Calculated properties

According to PBEsol, the (10-10) surface of CdMgO2 (R-3m) (5.4 Å film) has a mean nearest-neighbour distance of 1.994 Å, a separation of the film's two opposite outermost atomic planes of 7.763 Å and a minimum nearest-neighbour distance of 1.881 Å.
At the PET-MAD-S 1.6 (machine-learned potential) level, cesium rubidium barium iodide (Cs3RbBa4I12) (Pm) shows a shear modulus (VRH average) of 5.41 GPa, an aggregate Young's modulus Y (VRH) of 14.04 GPa, an ω_max(Γ) of the simulation cell of 124.5 cm⁻¹, an alloy formation enthalpy from the Pnma parent compounds CsBaI3 and RbBaI3 of 0.290 meV per atom, a Poisson's ratio (Voigt–Reuss–Hill average) of 0.298 and a longitudinal acoustic velocity (polycrystalline average) of 2.095 km s⁻¹.
At the r2SCAN level, the (110) surface plane of intermetallic NiCuAl2 (P4/mmm) (4.1 Å thick layer) shows a surface energy γ of 1.49 J/m^2.
At the PBE level, the (11-20) surface plane of Ga3PAsSb (P3m1) (8.1 Å thick layer) shows a calculated minimum vertical band gap of 1.311 eV.
According to PBE, platinum nickel silicide (Pt4NiSi5) (P3m1) has a formation enthalpy of -0.46 eV per atom.
At the PET-OMAD-S (machine-learned potential) level, Ge2S3Se (R-3m) shows a shear modulus (VRH average) of 36.18 GPa, an aggregate Young's modulus Y (VRH) of 89.24 GPa, an elastic stiffness coefficient c11 of 109.9 GPa, an elastic stiffness coefficient c12 of 30.38 GPa, an elastic stiffness coefficient c13 of 25.41 GPa and an elastic stiffness coefficient c33 of 119.9 GPa.
According to LDA, the (110) surface plane of intermetallic TiNbRu2 (Fm-3m) (4.4 Å thick layer) (remark: doubtful: it includes the strain energy of another functional's geometry) has a surface energy γ of 2.58 J/m^2.
At the MACE-MPA-0+D3(BJ) (machine-learned potential) level, In4GaSb3As2 (Cm) shows a longitudinal acoustic velocity (polycrystalline average) of 3.634 km s⁻¹, an aggregate shear-wave velocity V_S of 1.841 km s⁻¹ and a θ_D^el of 195.6 K.
At the GLLB-SC level, a 2D form of BN (P-6m2) (4-layer slab) shows a hole effective mass (harmonic mean over directions) of 1.242 m₀.
At the PET-OMAD-S (machine-learned potential) level, yttrium scandium gallium nitride (Y2ScGaN4) (R3m) (remark: without LO-TO splitting) shows a maximum zone-center phonon frequency (no LO-TO splitting) of 624 cm⁻¹.
At the PBEsol level, neutral Ga on the Al site (Ga_Al) (next to 1 N) in Ga2Al2N3P (P3m1) (32-atom simulation cell) shows a greatest distance moved by any host atom of 0.034 Å.
According to HSE06, cadmium zinc indium oxide (CdZn2In2O6) (R3m) has a calculated max. energy gap near E_F of 1.899 eV and a calculated electronic gap between occupied and empty levels of 1.899 eV.
According to r2SCAN, the (010) surface of Pb5S3Se2 (Immm) (9.2 Å film) has a CBM depth below vacuum of 3.43 eV.
At the PBE level, GaPO4 (I-4) shows a lattice parameter along the a axis of 4.999 Å, a c of 7.492 Å, a mass density of 2.921 g/cm3, a mean nearest-neighbour distance of 1.597 Å and a minimum nearest-neighbour distance of 1.547 Å. Experimentally, GaPO4 (trigonal, P3121) has a density of 3.567 g/cm³.
According to r2SCAN, a P-on-O substitution (P_O) in manganese oxide (MnO2) (P42nm) (1/24 substitution) (remark: doubtful: it includes the strain energy of another functional's geometry) has an energy of substitution of 2.86 eV.
At the PBE+D3(BJ) level, tetradymite-type Sb2SeTe2 shows a lattice parameter along the a axis of 4.188 Å, a c of 29.31 Å, a mass density of 6.465 g/cm3, a mean nearest-neighbour distance of 2.987 Å and an average layer-to-layer distance of 9.768 Å. As measured, Sb2SeTe2 (R-3m) has a = 4.188, c = 29.937 Å (tetradymite type).
According to GFN1-xTB (tight binding), an As-on-Ge substitution (As_Ge) in GeSi3 (R3m) (12.5% As doping, in-plane biaxial strain of +4.5%, (0001) orientation (pseudocubic {111})) has a calculated max. energy gap near E_F of 0.221 eV and a calculated electronic gap between occupied and empty levels of 0.000 eV.
At the r2SCAN+rVV10 level, Sn2SiGeO8 (Immm) shows a formation enthalpy of -2.13 eV per atom.
According to PBEsol, a (001)-oriented film of titanium silicide (TiSi) (around 10 angstroms thick, outermost silicon swapped out for carbon) has a near-Fermi-level density of states (DOS, window half-width ≈ 0.2 eV) of 0.724 states/eV per atom.
According to LDA, CdSnI3Br (Cm) has a hole effective mass (harmonic mean over directions) of 0.935 m₀.
At the AM05 level, a neutral native Co interstitial (Co_i) in skutterudite CoAs3 (Im-3) (32-atom simulation cell) (remark: doubtful: the moment doesn't fit the electron count, so bands are partly filled on this k-mesh) shows a total magnetization of the cell of 0.675 Bohr magnetons and a largest on-site spin moment of 0.397 Bohr magnetons.
According to r2SCAN, the (010) surface plane of indium gallium arsenide (In5GaAs6) (Cm) (19.4 Å thick layer) (remark: doubtful: it includes the strain energy of another functional's geometry) has a surface energy γ of 0.58 J/m^2.
According to PET-MAD-S 1.6 (machine-learned potential), intermetallic Ta2VW3 (Cmmm) has a min. optical phonon freq. at Γ (imag. as negative) of 51.30 cm⁻¹.
At the r2SCAN+SOC level, vanadium tungsten nitride (V2W5N7) (Amm2) shows a near-Fermi-level density of states (DOS, window half-width ≈ 0.4 eV) of 0.491 states/eV per atom.